Computed values

Formula; Symmetry; System; Functional; Remark; Result
Ta6Te3S; Amm2; -3% uniaxial strain along [010]; r²SCAN+D3(BJ); -; "near-Fermi-level density of states (DOS, window half-width ≈ 0.2 eV) 0.564 states/eV per atom; σ (uniaxial, tension positive) -6.725 GPa"
Be2PN3; Cmc21; -; GW (G₀W₀@r²SCAN); -; calculated E_gap 6.89 eV
MgVPd2; P4/mmm; -; PET-OMAD-S (machine-learned potential); -; K0 141 GPa
NaY2AgSe4; P2/m; -; r2SCAN; -; "cell parameter a 7.144 Å; b lattice parameter 4.132 Å; length of lattice vector c 7.148 Å; ρ 5.226 g cm⁻³; mean nearest-neighbor separation 2.888 Å; β (conventional cell) 109.8 deg"
K2TeBr4; I4/mmm; on the lattice of K2TeI4; r2SCAN; -; "⟨ε∞⟩ 2.801; direction-averaged n(0) 1.674; birefringence (ne − no) -0.297"
Cr3Co4Ge2; P-3m1; -; PBEsol+SOC; -; "near-Fermi-level density of states (DOS, window half-width ≈ 0.2 eV) 0.917 states/eV per atom; largest atomic spin magnetic moment 2.161 Bohr magnetons; maximum on-site orbital magnetic moment (absolute value) 0.042 Bohr magnetons"
Li2CaCd2Te4; C2/m; -; MACE-MPA-0 (machine-learned potential); without LO-TO splitting; ω_max(Γ) 243 cm^-1
Mo3WC4; Cm; -; PET-OMat-S (machine-learned potential); -; K0 182 GPa
SrC2-II; C2/c; -; PBEsol; -; "⟨ε∞⟩ 3.701; direction-averaged n(0) 1.924"
CaCo2Si2; I4/mmm; -; MACE-MPA-0 (machine-learned potential); -; atomic volume 15.1 A^3/atom
MgZnSSe; R3m; (10-10) biaxial strain, ε = -0.8%; optB86b-vdW+U; -; atomic volume 22.5 A^3/atom
ZnSnTe2; R-3m; -; r²SCAN+rVV10; -; formation enthalpy -0.25 eV atom⁻¹
Li2GaScO4; I-4; -; TASK; doubtful; hole effective mass (harmonic mean over directions) 7.225 mₑ
LaLuY2O6; Pm; -; r²SCAN+rVV10+SOC; -; atomic volume 13.9 A^3/atom
In2Ga2AlP5; Imm2; -; HSE06; -; calculated lowest direct bandgap 2.030 eV
MgSiAsP; I212121; -; MACE-MPA-0 (machine-learned potential); -; formation enthalpy -0.37 eV atom⁻¹
GaPSiSe; P3m1; -; r²SCAN+rVV10; -; calculated lowest direct bandgap 1.894 eV
Ti2Pd3; C2/m; -; SevenNet-l3i5 (machine-learned potential); -; formation enthalpy -0.60 eV atom⁻¹
STe2; Fmmm; -; r²SCAN+D3(BJ); doubtful; near-Fermi-level density of states (DOS, window half-width ≈ 0.4 eV) 0.447 states/eV per atom
BaZn2GeSn; I4mm; -; PBEsol; -; "near-Fermi-level density of states (DOS, window half-width ≈ 0.2 eV) 0.250 states/eV per atom; orientationally averaged unscreened plasma frequency 3.462 eV; ħω_p,ab 3.772 eV; ħω_p,c 2.736 eV; direction-averaged resistivity scaling figure of merit (ρ0λ) 31.15 10⁻¹⁶ Ω m²; basal-plane ρλ 27.26 10⁻¹⁶ Ω m²"
SrIr2Ge2; Fmmm; -; HSE06; -; atomic volume 18.9 A^3/atom
Sn2Hg2ZnS5; R3m; -; r2SCAN; -; formation enthalpy -0.32 eV atom⁻¹
V2Co3Ni; Cmmm; at 2.5 GPa; HSE06; -; near-Fermi-level density of states (DOS, window half-width ≈ 0.2 eV) 0.659 states/eV per atom
Nb2BC; Amm2; at the lattice parameters of V2BC; AM05+SOC; -; near-Fermi-level density of states (DOS, window half-width ≈ 0.2 eV) 0.303 states/eV per atom